DFT results

formula & symmetry & system & theory & result \\
\hline
In₄As₃Sb & R3m & - & optPBE-vdW & lowest ω_opt(Γ) (< 0 if imaginary) 28.14 1/cm \\
WCu₅ & P6̄2m & cell parameters taken from WRu₅ & DFT-r2SCAN & phonon resistivity ρ_ph perpendicular to c at room temperature 44.10 uOhm cm; phonon contribution to the c-axis resistivity at room temperature 49.52 uOhm cm; λ 0.254; electron mean free path λ (300 K) 6.125 nm \\
TiV₂Sb & Ama2 & - & PET-OMat-S (machine-learned potential) & volume per atom 15.9 Å^3/atom \\
TaZr₂CN₂ & Imm2 & - & DFT-r2SCAN & formation enthalpy -1.45 eV per atom \\
ZnInGaGeN₄ & Pm & - & r2SCAN+SOC & volume per atom 12.4 Å^3/atom \\
ZnIn₂TiO₆ & R3 & -4.5% axial strain along [0001] at fixed cross-section & DFT-r2SCAN & strain energy per atom 14.68 meV/atom; axial stress under uniaxial loading (tensile positive) -9.577 GPa \\
1T-VSe₂ & - & ε_[0001] = -1%, uniaxial & MGGAC & D(E) averaged from about 0.2 eV below to about 0.2 eV above E_F 0.517 states/eV per atom; average electron speed at the Fermi level 2.017 10⁵ m/s; near-E_F spin polarization 84.61 %; maximum site-projected spin moment 1.374 μ_B \\
Ta₂Ti₂GeSi & P4mm & +0.75% shear deformation between [110] and [001] & DFT-r2SCAN & mean nearest-neighbour distance 2.609 Å; shortest Si nearest-neighbour distance 2.604 Å; largest Si–ligand distance in the first coordination shell 2.659 Å \\